Simulation summary

transition-state theory on rev-vdW-DF2//r2SCAN+rVV10 predicts that the reaction [C5H9O2]* + Ru(EtCp)2 → EtCp* + [C5H9O2]Ru(EtCp) (Ru(EtCp)2 = bis(ethylcyclopentadienyl)ruthenium) at a full inhibitor layer of pivalic acid (bound by tBuCOOH + OH* → C5H9O2* + H2O; 0.7 per nm²) on methylated amorphous SiO2 (a model of SiOCH), with 2.8 Si-CH3 and 1.4 OH per nm² (1.45 nm² cell, gas at 10 Pa) (remark: not checked against measurements; a higher saddle may lie on the way; from a constrained structure, not a true saddle; one patch of a glass that a learned potential made; the slab may have a lower form; with estimated vibrations) has a log k (base 10, k in s⁻¹) for the surface reaction from the adsorbed state at 250 °C of -26.7.

transition-state theory on ωB97M-V//r2SCAN+rVV10 predicts that the reaction Ru(EtCp)* + H2 → RuH* + EtCpH on amorphous Si3N4 with 4.3 NH2 and 4.3 NH per nm², carrying the product of N-H* + Ru(EtCp)2 → N-Ru(EtCp)* + EtCpH (1.16 nm² slab cell, gas phase at 10 Pa) (remark: not checked against measurements; its edge-sharing tetrahedra may be unusually reactive; one patch of a glass that a learned potential made; the precursor's own reaction is doubtful; the slab has a lower form; with estimated vibrations) has a log k (base 10, k in s⁻¹) for the surface reaction from the adsorbed state at 250 °C of 0.6.